First-principles data

Within hybrid DFT (HSE06), LaAuOS in Cmme is found to have an average volume per atom of 19.6 Å³ per atom. Within DFT-PBEsol, Rh$_7$Al in Fm$\bar{3}$m is found to have an average volume per atom of 13.5 Å³ per atom. Within MACE-MPA-0 (machine-learned potential), V2MoAl in Immm is found to have an average volume per atom of 14.2 Å³ per atom. Within DFT (r2SCAN), ZrNbMoPd in F$\bar{4}$3m is found to have an average volume per atom of 17.5 Å³ per atom. Within N12, HgPbS$_2$ in P$\bar{4}$m2 (at 2 GPa) is found to have an average volume per atom of 29.0 Å³ per atom. A15 Mo$_3$Ir (+1% uniaxial deformation along [111]) was studied in DFT-PBEsol, where its average volume per atom equals 15.1 Å³ per atom. Cu2HgSiSeTe3 in Cm (-2.4% uniaxial strain along [100]) was studied in DFT (r2SCAN), where its average volume per atom equals 26.4 Å³ per atom. InAl$_3$Sb$_4$ in Pmm2 was studied in r²SCAN+D4, where its average volume per atom equals 30.4 Å³ per atom.